Simulation summary

Al3BNAs2P (Cm) by HSE06 -> computed electronic band gap 0.40 eV
Ti2Te3 (100) (C2/m), 12.0 Å thick layer by r2SCAN -> computed electronic band gap 0.00 eV
SbAt3 (R-3), 2D form, 3-layer stack by HSE06+D3(BJ) -> computed electronic band gap 2.00 eV
TeSe2 (C2) by evGW0@r²SCAN -> computed electronic band gap 1.49 eV
Be2SeTe (110) (I-42d), 11.4 Å thick layer by r2SCAN -> computed electronic band gap 2.46 eV
Mo5Ta3 (Im-3m) by HSE12+SOC -> computed electronic band gap 0.00 eV
AuBa2As (Immm) by DD-RSH-CAM -> computed electronic band gap 0.77 eV
InCu3 (100) (I4/mmm), 5.7 Å thick layer by HSE06 -> computed electronic band gap 0.00 eV